First-principles data

## Rb2CuBr3 [Pnma, orthorhombic]
r2SCAN+rVV10 results
c_v at 298 K: 0.310 J/g·K